Calculated properties

Q: What does DFT (r2SCAN) give for Pt5GeP (space group P4/mmm)?
A: The atomic volume is 15.3 Å3/atom.

Q: What does r2SCAN+rVV10 give for Ac3 B2 La3 N7 (space group Cm)?
A: The root-mean-square Fermi speed ⟨v_F²⟩^(1/2) is 4.01 10⁵ m/s, the smallest unscreened plasma frequency for any polarisation direction is 0.47 eV, the ρλ is 105.9 10⁻¹⁶ Ω m², the ρλ figure of merit along the optimum axis is 42.5 10⁻¹⁶ Ω m², the resistivity–mean free path product along the least favorable axis is 731.5 10⁻¹⁶ Ω m² and the ratio of the highest to the intermediate plasma energy ħω_p is 2.8.

Task: estimate the DFT (r2SCAN) result for BaAg2Te2 (space group C2/m).
Answer: calculated bandgap energy 1.34 eV

Q: What does r2SCAN, for the best-conducting or the mean polarisation give for ThBeAlC2 (space group P3m1) (wavelength: 633, thickness: 10)?
A: The lowest plasmon excitation energy (polarization-averaged or polarized along the best-conducting direction) is 16.56 eV and the ħω at interband Im ε = 1 (best-conducting or mean polarization) is 0.78 eV.